DFT results

Within DFT (r2SCAN), TaPdPt2 in Pmmn is found to have a product λ⟨ω²⟩ of EPC constant and mean square phonon frequency of 67 meV² and an Allen-Dynes logarithmic average frequency ωln calculated with the r2SCAN functional of 14.0 meV.